Computed values

Within BEEF-vdW, MnRh2Ga (Fm-3m, cubic) is found to have a net magnetization of 1.05 μ_B/atom.
Ba2CaTaO6 (C2/m, monoclinic) was studied in DFT-LDA, where its electronic density of states near the Fermi level (within about 0.2 eV) equals 0.946 states/eV per atom.